Calculated properties

Fe-Ni compound FeNi2 (space group I4/mmm, #139), (110) facet, film thickness 5.2 Å / DFT-PBEsol / mean density of states in a window of roughly ±0.2 eV centred on E_F 1.206 states/eV per atom / spin polarization near E_F -65.06 % / max. atomic spin moment m_s 2.956 μB
Rh-Co compound Rh4Co (space group R-3m, #166) / DFT-PBEsol / mean density of states in a window of roughly ±0.2 eV centred on E_F 1.283 states/eV per atom / spin polarization near E_F -9.34 % / G_VRH 161.0 GPa / Hill-averaged Young's modulus 404.8 GPa / C11 527.9 GPa / C12 172.0 GPa
La2AuGe (lanthanum gold germanide), film, in (110) orientation,, ~10 Å thick, indexed on the ordered crystal's axes, outermost La replaced by Ce / DFT-r2SCAN / mean density of states in a window of roughly ±0.2 eV centred on E_F 0.771 states/eV per atom / spin polarization near E_F 51.98 % / max. atomic spin moment m_s 1.244 μB
CoCrP2 (cobalt chromium phosphide) (space group Pmc2_1, #26) / r2SCAN+rVV10 / mean density of states in a window of roughly ±0.2 eV centred on E_F 0.302 states/eV per atom / spin polarization near E_F -32.40 % / max. atomic spin moment m_s 1.449 μB
Ru-Co-Ni compound RuCoNi (space group C2/m, #12), (100) facet, film thickness 10.5 Å / HISS / mean density of states in a window of roughly ±0.2 eV centred on E_F 0.297 states/eV per atom / spin polarization near E_F -11.90 % / max. atomic spin moment m_s 2.095 μB
MgCu2In, (110) film, about 11 Å thick / DFT-r2SCAN / mean density of states in a window of roughly ±0.2 eV centred on E_F 0.285 states/eV per atom
V8Ru (space group I4/mmm), (101) surface, 8.4 Å film / DFT-PBEsol / mean density of states in a window of roughly ±0.2 eV centred on E_F 1.234 states/eV per atom
BaRhPdSb2 (barium rhodium palladium antimonide) (space group P4/nmm, #129) / optB86b-vdW / mean density of states in a window of roughly ±0.2 eV centred on E_F 0.578 states/eV per atom
Co-Cu-Sn compound Co2CuSn4 (space group R-3m, #166), (10-11) facet, film thickness 7.0 Å / DFT-PBEsol / mean density of states in a window of roughly ±0.2 eV centred on E_F 0.743 states/eV per atom
TiNiAs (titanium nickel arsenide) (space group Pnma, #62), (100) facet, film thickness 12.3 Å / MS1 / mean density of states in a window of roughly ±0.2 eV centred on E_F 0.647 states/eV per atom
SrCuGaSi2 (space group I-4m2), (100) surface, 4.3 Å film / r2SCAN+SOC (remark: doubtful) / mean density of states in a window of roughly ±0.2 eV centred on E_F 0.618 states/eV per atom
Hf2TaMoSi2 (hafnium tantalum molybdenum silicide) (space group Pmc2_1, #26), (110) facet, film thickness 9.7 Å / rMS-RPBEl / mean density of states in a window of roughly ±0.2 eV centred on E_F 0.624 states/eV per atom
Cu4GaTe5 (copper gallium telluride) (space group R3m, #160), (11-20) facet, film thickness 8.3 Å / MVS / mean density of states in a window of roughly ±0.2 eV centred on E_F 0.473 states/eV per atom
Nb-V-Mn compound Nb4VMn5 (space group P4/mmm, #123), (101) facet, film thickness 8.8 Å / r2SCAN+rVV10 / mean density of states in a window of roughly ±0.2 eV centred on E_F 0.699 states/eV per atom
BaPdAlSi2 (barium palladium aluminum silicide) (space group I-4m2, #119), (100) facet, film thickness 4.3 Å / DFT-r2SCAN / mean density of states in a window of roughly ±0.2 eV centred on E_F 0.286 states/eV per atom
V-Ru-Fe compound V5Ru2Fe (space group I4/mmm, #139), (100) facet, film thickness 8.3 Å / HISS / mean density of states in a window of roughly ±0.2 eV centred on E_F 0.543 states/eV per atom
NiV2S4 (nickel vanadium sulfide) (space group C2/m, #12), (010) facet, film thickness 6.3 Å / DFT (LDA) / mean density of states in a window of roughly ±0.2 eV centred on E_F 0.817 states/eV per atom
Rh-Cu compound RhCu5 (space group R32, #155) / HSE12 / mean density of states in a window of roughly ±0.2 eV centred on E_F 0.268 states/eV per atom
Zr3PtN (zirconium platinum nitride) (space group Cmcm, #63), (110) facet, film thickness 6.4 Å / DFT-HSE06 / mean density of states in a window of roughly ±0.2 eV centred on E_F 0.449 states/eV per atom
Mn-Ga compound Mn2Ga5 (space group P4/mbm, #127), (100) facet, film thickness 4.3 Å / DFT-PBEsol / mean density of states in a window of roughly ±0.2 eV centred on E_F 0.625 states/eV per atom / max. atomic spin moment m_s 2.104 μB
MgZrSb (magnesium zirconium antimonide), film, in (100) orientation,, ~11 Å thick, indexed on the ordered crystal's axes, outermost Mg replaced by Cd / DFT-HSE06 / mean density of states in a window of roughly ±0.2 eV centred on E_F 0.324 states/eV per atom
DyAgSi (dysprosium silver silicide) (space group P-62m, #189) / v2-sregTM / mean density of states in a window of roughly ±0.2 eV centred on E_F 1.766 states/eV per atom / spin polarization near E_F -81.22 % / max. atomic spin moment m_s 4.629 μB
Au2GaSb (space group I-42d) / optB86b-vdW / mean density of states in a window of roughly ±0.2 eV centred on E_F 0.398 states/eV per atom
CsRbO2Cl(010) (space group Cm, #8), film thickness 4.9 Å / DFT (LDA) / mean density of states in a window of roughly ±0.2 eV centred on E_F 2.034 states/eV per atom